We ran HSE06 on PaThBiO6 (Imm2, No. 44) (wavelength: 589) and found that its refractive index n at 589 nm from the HSE06 band structure is 2.29 and its birefringence at 589 nm from the HSE06 band structure is 0.040.